Q: What does dielectric-dependent range-separated hybrid r²SCAN give for the Si adatom defect in free-standing monolayer WS2 (2H phase)?
A: The ground-state charge for electron chemical potential at midgap is 0.00 e, the most positive stable charge state is 2 e and the lowest thermodynamically stable charge state is 0.00 e.

Task: estimate the r²SCAN+rVV10 result for interstitial Pt inside the layer in free-standing monolayer 2H-MoS2.
Answer: ground-state charge for electron chemical potential at midgap 0.00 e

Task: estimate the dielectric-dependent range-separated hybrid r²SCAN result for (CN)_Se in free-standing monolayer 2H-WSe2.
Answer: ground-state charge for electron chemical potential at midgap 0.00 e, most positive stable charge state 1 e and lowest thermodynamically stable charge state -1 e